| Compound | Symmetry | Theory | Pugh's ratio B/G | Longitudinal sound velocity vL [km s⁻¹] | Transverse speed of sound [km s⁻¹] | Mean sound velocity vm [km s⁻¹] | θD [K] | Minimum lattice thermal conductivity [W/mK] |
|---|---|---|---|---|---|---|---|---|
| InYBa2O5 | #36 | r²SCAN | 2.14 | 4.80 | 2.58 | 2.88 | 336 | 0.85 |